* gaseous CrO2Me2⁺, doublet, rearranged, cation of: dimethyldioxochromium: ωB97X-D3(BJ) zero-point energy 2.214 eV
* nickel monoaluminide (NiAl) [Pm-3m], free-standing (110) nanofilm (thickness 1.21 nm), 6-atomic-layer slab, ordered Cl adsorption on the top side at a coverage of 8.6 × 10¹⁴ atoms/cm²: RPBE on rescaled r2SCAN geometries (remark: this method missed its lab check on elements' work functions) work function (mean of the top and bottom faces) 4.64 eV
* 3C-carborundum [F-43m], silicon-on-carbon antisite (Si_C), global-minimum configuration found for each charge state: hybrid DFT (HSE06) (remark: not checked against measurements) transition level above valence band (+1/0) 0.36 eV, pressure coefficient of the transition level's height above the valence band (+1/0) 6 meV/GPa, pressure coefficient of the transition level's depth below the conduction band (+1/0) -9 meV/GPa
* one Li atom on free-standing graphene with a six-atom hole (one ring) whose 6 rim atoms each carry one H: r2SCAN+rVV10 (remark: this method missed its lab check) energy relative to the free atom (at the transition state for passing through) -0.01 eV, energy relative to bulk Li (at the transition state for passing through) 1.61 eV, energy relative to an adatom on the pristine sheet (at the transition state for passing through) 1.37 eV
* hydroxylated α-cristobalite SiO2(101) (4.9 OH/nm², single silanols), etch step (*O)Si(CH3)3 + H2O(g) → *OH + Si(CH3)3(OH)(g) (H2O breaking the last Si-O back bond), A_cell = 1.63 nm²: RPBE//r2SCAN+rVV10 (remark: r2SCAN+rVV10 missed its lab check on barriers) activation barrier (from the adsorbed state) 1.60 eV, transition-state energy (relative to the separated reactants) 1.47 eV, reverse barrier (from the adsorbed products) 1.77 eV
* initially bare Si(111), with adatoms and rest atoms (2×2), after adsorbing 2.6 H per nm², reaction H(g) → H(surface), 1.53 nm² cell: rev-vdW-DF2//r2SCAN+rVV10 (remark: r2SCAN+rVV10 missed its lab check on metals; a rebuilt layer, which a real surface needn't reach) mean reaction energy (from zero up to this coverage) -3.31 eV
* zinc-blende GaSb [F-43m], As on Ga's site: hybrid DFT (HSE06) (remark: an unsure finite-size correction) emission width at 300 K (hole capture at charge 0) 0.19 eV
* single Y adatom on a free-standing pristine GaS monolayer, at the highest point of the minimum-energy path through the sheet: r2SCAN+rVV10 distance from the sheet's mid-plane 4.26 Å, Bader charge of Y 1.05 e, Hirshfeld moment of Y 1.52 μB, net spin moment 3 μB, shortest Y-S distance 2.65 Å, shortest Y-Ga distance 3.26 Å
* amorphous In-Zn mixed oxide with a molar In-to-Zn ratio of 1:2, O atom (bonded to 1 In and 3 Zn; 3.46 Å from the defect) at interstitial H (charge +1; as a hydroxyl; nearest metals Zn at 2.5 Å, Zn at 2.6 Å, In at 2.6 Å, In at 2.6 Å and Zn at 2.8 Å): DFT (r2SCAN) (remark: not checked against measurements; a learned potential made the glass; without the cell's charged background, about 0.2 eV higher per unit of positive charge; with the core hole its sign may differ) initial-state O 1s binding-energy shift (relative to its element's mean in the defect-free film) 0.21 eV, initial-state O 1s binding-energy shift (relative to the same atom without the defect) 0.11 eV
* gas-phase dissociative ionization e⁻ + (SiMe2OMe)2O → CH3Si(O)(CH3)OSi(CH3)2OCH3 + CH3⁺ + 2 e⁻, parent molecule: 1,3-dimethoxytetramethyldisiloxane: B2GP-PLYP-D3(BJ)//ωB97X-D3(BJ) (remark: not checked against measurements) thermochemical threshold energy at 0 K 13.72 eV
* Br atom loss from gas-phase HfClBr2⁻ to give HfClBr⁻: ωB97M-V//ωB97X-D3(BJ) (remark: not checked against measurements) dissociation energy at 0 K 4.34 eV
* amorphous In-Ga-Zn oxide (In:Ga:Zn = 1:1:2), O atom (bonded to 2 In, 1 Ga and 1 Zn; 3.24 Å from the defect) at an O vacancy holding two H (charge +2; as one H on metal and a hydroxyl; the missing O was bonded to 2 In and 2 Zn; nearest metals In at 2.0 Å, Zn at 2.5 Å, In at 2.8 Å, Zn at 3.1 Å and Zn at 3.5 Å): HSE06 on r2SCAN geometries (remark: such values missed their lab check; a learned potential made the glass) quadrupole coupling C_Q of ¹⁷O 1.74 MHz
* native copper oxide modeled as Cu2O(100) with 5.6 bridging OH nm⁻², reaction O-H* + Ru(EtCp)(dmpd) → O-Ru(dmpd)* + EtCpH (Ru(EtCp)(dmpd) = (2,4-dimethylpentadienyl)(ethylcyclopentadienyl)ruthenium), in-plane cell area 1.43 nm²: optB88-vdW//r2SCAN+rVV10 (remark: r2SCAN+rVV10 missed its lab check on barriers; a higher saddle may lie on the way) transition-state energy (relative to the separated reactants) 0.68 eV
* 2L WSe2 (R-type, midpoint of the AbA BcB → AbA CaC path), stacking listed bottom to top, anions in uppercase, under an out-of-plane electric field D/ε0, positive pointing up, fixed atomic positions: rev-vdW-DF2 (remark: not checked against measurements) energy relative to AbA BcB stacking at -2 V/nm 16.93 meV per unit cell, energy relative to AbA BcB stacking at -1 V/nm 16.68 meV per unit cell, energy relative to AbA BcB stacking at -0.4 V/nm 16.51 meV per unit cell, energy relative to AbA BcB stacking at 0 V/nm 16.40 meV per unit cell, energy relative to AbA BcB stacking at 0.4 V/nm 16.29 meV per unit cell, energy relative to AbA BcB stacking at 1 V/nm 16.12 meV per unit cell
* SiF3N(CH3)2 on (131)-oriented C54 TiSi2 with a mixed Si/Ti terminating layer (crystal axes chosen so that a < b < c): RPBE//rev-vdW-DF2 (remark: the same calculation in rev-vdW-DF2 missed its lab check) adsorption energy (negative if bound) -0.05 eV, formation energy (against CH4(g), NH3(g), SiH4(g), HF(g) and H2(g)) -1.69 eV
* isolated neutral Ge–Au atom pair, lowest-energy electronic solution found: scalar-relativistic r2SCAN energy of the next electron configuration found above the lowest (1.4 Å apart) 0.98 eV
* tetragonal rutile stannic oxide, lithium dopant on a tin site (Li_Sn), direction-averaged, q = -3, n_def = 1e20 cm⁻³, carrier-phonon scattering not included: r2SCAN + T-matrix and Boltzmann transport (remark: this method missed its lab check on dopants that give free carriers; the defect's scattering is probably a little low) lattice thermal conductivity at 300 K (with only the defect's force-constant change) 26.7 W/(m K)
* gas-phase reaction Ru(EtCp)Et(CO)2 → Ru(EtCp)H(CO)2 + C2H4: ωB97M-V//PBE0-D3(BJ) in PySCF (remark: not checked against measurements) reaction enthalpy at 298 K 57.6 kJ/mol
* a-InGaZnO (In:Ga:Zn = 3:1:2), Zn atom (bonded to 4 O; 2.83 Å from the defect) at interstitial H (charge +1; as a hydroxyl; nearest metals Zn at 2.2 Å, Ga at 2.5 Å, Ga at 2.8 Å, Zn at 2.8 Å and In at 3.0 Å): HSE06 on r2SCAN geometries (remark: such values missed their lab check; a learned potential made the glass) quadrupole coupling C_Q of ⁶⁷Zn 16.4 MHz
* bare Ir(111), C atom (bonded to 3 H and C; C-C 1.53 Å) of intact adsorbed Ru(EtCp)2, coverage 0.98 per nm²: r2SCAN+rVV10 (remark: partly dissociated, with a bond stretched by over 18%; at best metastable, as a reacted form is lower) bond length C-H 1.09 Å, height above the adsorbate-free surface's top heavy atom 5.1 Å
* gaseous CoI, name: cobalt monoiodide: binary-encounter-Bethe (BEB) theory on Hartree-Fock orbitals with an ωB97M-V threshold (remark: not checked against measurements; Hartree-Fock's electronic state may differ from DFT's) electron-impact ionization rate coefficient (Maxwellian electrons, kT = 2 eV) 6.6e-16 m³/s, electron-impact ionization rate coefficient (Maxwellian electrons, kT = 3 eV) 4.2e-15 m³/s, electron-impact ionization rate coefficient (Maxwellian electrons, kT = 5 eV) 2.1e-14 m³/s, electron-impact ionization rate coefficient (Maxwellian electrons, kT = 10 eV) 8.4e-14 m³/s
* Cl loss from cyclic CH(SiCl2)CHCHCHCH* to cyclic CH(SiCl)CHCHCHCH* and adsorbed Cl on Si-terminated CoSi2(111): rev-vdW-DF2 (remark: this method missed its lab check) activation barrier from the adsorbed reactant 0.36 eV
* amorphous In-Ga-Zn oxide (In:Ga:Zn = 4:2:3), H atom (of a hydroxyl; nearest O at 1.039 and 1.45 Å; its O has Ga at 1.84 Å (which has 4 O), Zn at 1.93 Å (4 O)) at interstitial H (charge -1; as a hydroxyl; nearest metals Ga at 2.2 Å, Zn at 2.2 Å, Ga at 2.5 Å, Zn at 2.6 Å and In at 3.1 Å): LAK on r2SCAN geometries (remark: such values missed their lab check, which had only other elements; a learned potential made the glass; metals trap two of the electrons, and in HSE06 such forms are almost never as stable as charge +1; includes a lasting rearrangement of the glass) quadrupole coupling C_Q of ²H 0.111 MHz, field-gradient asymmetry η 0.21
* a-Al2O3 (7.2 OH/nm²), band of the bend of OH bonded to Al (mixed with the Al-O stretch of OH bonded to Al; the higher in wavenumber of 2 such; 2 modes per cell), 1.1 nm² per periodic cell: r2SCAN+rVV10 (remark: such values missed their lab check in r2SCAN+rVV10; one small patch, and a learned potential made the glass) harmonic wavenumber (intensity-weighted mean) 752 cm-1